Computed values

According to r²SCAN, Li2CrN2 [Ibam] has a density of 3.04 g/cm³, an energy above competing phases of 85 meV/atom and a cohesive energy of 3.97 eV/atom. According to r²SCAN, AcBiTe [I4/mmm] has a net moment of 0.00 μB/atom.